| formula | symmetry | theory | PM-state E_gap (DMFT) [eV] | DFT+DMFT mass enhancement factor | coefficient of the T-linear electronic heat capacity per formula unit in DMFT [mJ/(mol K²)] | largest single-axis instantaneous local moment from dynamical mean-field theory [μB] | largest dynamically screened local magnetic moment along a single axis in the paramagnetic phase (DMFT) [μB] |
|---|---|---|---|---|---|---|---|
| NiZn3 | I4/mmm | r2SCAN+DMFT at 600 K with a fixed double counting, paramagnetic | 0.0 | 1.10 | 2.5 | 0.85 | 0.02 |